We ran DFT-LDA on MgZnGa2Al2O8 [Imm2] and found that its mixing energy relative to MgGaAlO4 and ZnGaAlO4 in the Imma structure is -3.623 meV atom⁻¹.